Computed values

- clean Ru(0001) surface versus an a-Al2O3 surface with 7.2 OH groups per nm², initial uptake of trimethylaluminium after the inhibitor (dimethylamino)trimethylsilane (100 Pa; a full layer wherever it stays), gas-phase precursor at a pressure of 10 Pa: transition-state theory on optB88-vdW//r2SCAN+rVV10 (no better than guessing on published processes) (remark: r2SCAN+rVV10 missed its lab check on sticking probabilities; first steps on ideal surfaces, not a film's selectivity; one patch of a glass that a learned potential made; the limits are for a further step that takes 1 s or no time; the slab has a lower form; this approach missed its lab check on selectivity; uptake on Ru(0001) is rough) lower limit of log10 of the uptake rate on Ru(0001) over that on Al2O3 (150 °C) 1.2, upper limit of log10 of the uptake rate on Ru(0001) over that on Al2O3 (150 °C) 2.3